Calculated properties

1. gas-phase ligand exchange Ni(acac)2 + Al(CH3)3 → Ni(acac)(CH3) + Al(acac)(CH3)2, acac: acetylacetonate: PBE0-D3(BJ)//ωB97X-D3(BJ) (remark: not checked against measurements; a ground state's spin is unsure) heat of reaction ΔH at 298 K -69.1 kJ/mol
2. gas-phase protolysis Si(CH3)3(N(CH3)2) + CH3C(O)OH → Si(CH3)3(OC(CH3)(O)) + HN(CH3)2: ωB97M-V//ωB97X-D3(BJ) heat of reaction ΔH at 298 K -49.9 kJ/mol, Gibbs free energy of reaction at 100 °C and 1 bar -48.3 kJ/mol, Gibbs free energy of reaction at 200 °C and 1 bar -47.8 kJ/mol, Gibbs free energy of reaction at 300 °C and 1 bar -47.3 kJ/mol, Gibbs free energy of reaction at 400 °C and 1 bar -46.7 kJ/mol
3. oxidative addition Pt(CH3)2(g) + SiHCl3(g) → PtH(SiCl3)(CH3)2(g): PW6B95-D3(BJ)//ωB97X-D3(BJ) (remark: the same calculation in ωB97M-V missed its lab check on transition metals' reaction enthalpies; a species has a lower, rearranged form; the bond is only partly broken in the product) heat of reaction ΔH at 298 K -94.1 kJ/mol
4. protolysis of cyclopentadienyl(nitrosyl)nickel by N2H4 in the gas phase, giving Ni(NH2NH)(NO) and cyclopentadiene: ωB97M-V//ωB97X-D3(BJ) (remark: this method missed its lab check on transition metals' reaction enthalpies; spin-contaminated) heat of reaction ΔH at 298 K 134.8 kJ/mol, Gibbs free energy of reaction at 100 °C and 1 bar 120.0 kJ/mol, Gibbs free energy of reaction at 200 °C and 1 bar 116.0 kJ/mol, Gibbs free energy of reaction at 300 °C and 1 bar 112.0 kJ/mol, Gibbs free energy of reaction at 400 °C and 1 bar 108.0 kJ/mol
5. the gas-phase ligand exchange SiH(CH3)3 + SiH3N(CH3)2 → SiH(CH3)2(N(CH3)2) + SiH3CH3: PBE0-D3(BJ)//ωB97X-D3(BJ) (remark: not checked against measurements) heat of reaction ΔH at 298 K -6.0 kJ/mol
6. gas-phase abstraction reaction of WF6 with GeH3 to give WF5 and GeH3F: r2SCAN-D4//ωB97X-D3(BJ) (remark: the same calculation in ωB97M-V missed its lab check on transition metals' reaction enthalpies; strong spin-orbit coupling is left out) heat of reaction ΔH at 298 K 14.5 kJ/mol
7. reaction of Hf(NH2)F3 with NH3 to form Hf(NH2)2F2 and HF in the gas phase: PBE0-D3(BJ)//ωB97X-D3(BJ) (remark: the same calculation in ωB97M-V missed its lab check on transition metals' reaction enthalpies) heat of reaction ΔH at 298 K 108.2 kJ/mol
8. exchange reaction SiHCl3(g) + SnCl4(g) → SiCl4(g) + SnHCl3(g): r2SCAN-D4//ωB97X-D3(BJ) (remark: not checked against measurements) heat of reaction ΔH at 298 K -18.3 kJ/mol
9. exchange reaction SnHCl(g) + SiH4(g) → SnH2(g) + SiH3Cl(g): PBE0-D3(BJ)//ωB97X-D3(BJ) (remark: not checked against measurements) heat of reaction ΔH at 298 K 50.1 kJ/mol
10. exchange reaction SiH(CH3)3(g) + SiCl(CH3)3(g) → SiHCl(CH3)2(g) + Si(CH3)4(g): PBE0-D3(BJ)//ωB97X-D3(BJ) (remark: not checked against measurements) heat of reaction ΔH at 298 K 6.4 kJ/mol
11. the gas-phase protolysis SiH(N(CH3)2)3 + CH3SH → Si(N(CH3)2)3(SCH3) + H2: ωB97M-V//ωB97X-D3(BJ) heat of reaction ΔH at 298 K -56.7 kJ/mol, Gibbs free energy of reaction at 100 °C and 1 bar -36.9 kJ/mol, Gibbs free energy of reaction at 200 °C and 1 bar -31.8 kJ/mol, Gibbs free energy of reaction at 300 °C and 1 bar -27.1 kJ/mol, Gibbs free energy of reaction at 400 °C and 1 bar -22.5 kJ/mol
12. addition reaction VOCl3 + SiH2Cl2 → V(SiH2ClO)Cl4 in the gas phase: PW6B95-D3(BJ)//ωB97X-D3(BJ) (remark: not checked against measurements) heat of reaction ΔH at 298 K 54.5 kJ/mol